Computed values

| crystal | symmetry | functional | result |
|---|---|---|---|
| tetragonal Hf3 O8 V1 | P4̄m2 | CHGNet 0.3.0 (machine-learned potential) | atomic volume 11.0 A^3/atom |
| tetragonal Cl4 Cu1 I2 Sr2 | I4/mmm | r2SCAN+SOC | near-Fermi-level density of states (DOS, window half-width ≈ 0.2 eV) 0.480 states/eV per atom |